Formula  Symmetry  Functional  Remark  Result
PdAuSn8  C222  GGA-PBEsol  -  DOS within ~0.4 eV of EF 0.426 states/eV per atom; mixing enthalpy with respect to Ccce AuSn4 and Ccce PdSn4 0.767 meV per atom; maximum zone-centre vibrational frequency of the computational cell 158.1 cm⁻¹
SnPtTe4  P2/m  GGA-PBE  -  DOS within ~0.4 eV of EF 0.380 states/eV per atom
AlFeCoNi  I4/mmm  GGA-PBEsol  -  DOS within ~0.4 eV of EF 0.789 states/eV per atom; spin polarisation of the electronic states near the Fermi level -43.42 %; highest spin magnetic moment among all atomic sites 2.644 μB; mixing enthalpy with respect to P4/mmm Fe2CoNi and P4/mmm Al2CoNi -21.84 meV per atom
PdPtSi  P-62m  GGA-PBE  doubtful  DOS within ~0.4 eV of EF 0.189 states/eV per atom